DFT results

## shandite Sn2Ni3S2, titanium-on-tin substitution (8-fold site), 1 out of 8
DFT-PBEsol results
D(E) averaged from about 0.4 eV below to about 0.4 eV above E_F: 0.569 states/eV per atom

## ReHgO3 (Pm-3m), indium-on-rhenium substitution, 1 out of 8
DFT-PBE results
D(E) averaged from about 0.4 eV below to about 0.4 eV above E_F: 0.539 states/eV per atom